First-principles data

Within r²SCAN+D3(BJ)-ATM, ordered Ba0.5Ca0.5O (P6_3/mmc, hexagonal) is found to have an electron effective mass of 0.71 m_e.
BeGa2SiN4 (I-42m) was studied in HSE06 hybrid DFT, where its theoretical band gap equals 4.7 eV.